Calculated properties

1. chromium at the [1-10] tilt Σ11 (113) symmetric coincidence-site-lattice grain boundary in FCC Cu, solute on the Cu site 2.2 Å away from the interface plane, boundary area of 0.85 nm² per solute atom: DFT-r2SCAN (remark: this method missed its lab check) energy change on moving the solute from a substitutional site in bulk Cu to the segregation site 0.01 eV